Simulation summary

r²SCAN gives rhombohedral CaHfZr2C2N2 [No. 160] a rigidity modulus of 155 GPa and a Young's modulus E of 371 GPa.

r²SCAN+rVV10 gives triclinic Tl2Ti4O9 [No. 2] a magnetic moment of 0.0 μB/atom.

r²SCAN+rVV10 predicts that K2SrO2 [P-3m1] has a magnetic moment of 0.0 μB/atom.

r²SCAN+rVV10 predicts that triclinic Li2SrMo6Se6S2 [No. 1] has a mass per unit volume of 6.09 g/cm³, an energy above the convex hull of competing phases of 16 meV atom⁻¹ and an atomization energy per atom of 4.73 eV/atom.

HSE06 with spin-orbit coupling gives chalcopyrite CdSiAs2 [No. 122] a minimum direct gap minus fundamental gap from HSE06 with spin-orbit coupling of 0.00 eV and a HSE06 band gap reduction due to spin-orbit coupling of 0.05 eV.

r²SCAN+rVV10 predicts that triclinic Nd7B8C8Te2SeS2 [No. 1] has a formation energy from the elements of -1.0 eV/atom.

r²SCAN+rVV10 predicts that monoclinic LiMg3InO5 [No. 8] has a magnetic moment of 0.0 μB/atom.

the study of a defect (r²SCAN+rVV10, against HSE06's band edges) gives hydrogen at an interstitial site in orthorhombic Zn3BeTe4 [No. 31] a defect formation energy for a midgap Fermi level, minimized over the allowed atomic chemical potentials of 1.23 eV.

HSE predicts that tetragonal YBiO4 [No. 141] has a calculated electronic band gap of 0.1 eV.

r²SCAN predicts that tetragonal Ba3ZnO4 [No. 123] has a volume of 19 Å³/atom.

HSE predicts that tetragonal LiMg14InSe2S14 [No. 123] has a calculated electronic band gap of 2.6 eV.

r²SCAN gives the (3-1-27) surface of Ba3Ti14N21 [R3] an E_surf of 1.0 J m⁻².

r²SCAN+rVV10 predicts that LaInTe [P4/nmm] (no spin) has a mass per unit volume of 6.80 g/cm³, an atomization energy per atom of 4.36 eV/atom and a DOS at the Fermi level of 0.536 per eV per atom.

G₀W₀@r²SCAN predicts that TiV2MoO10 [Pc] has a calculated direct–fundamental quasiparticle gap difference (G₀W₀, electron–hole interaction neglected) of 0.17 eV.

PBEsol, with faces that a learned potential relaxed and DFT didn't gives Al2SnSe4 [Cccm] an E_f (5 nm NP, from slabs relaxed by MLIP, not DFT) of -0.637 eV/atom.

HSEsol gives Mg8AlTe6Se3 [P1] a calculated fundamental gap including spin–orbit effects of 1.17 eV, a mass per unit volume of 3.75 g/cm³ and an energy above the convex hull of competing phases of 80 meV atom⁻¹.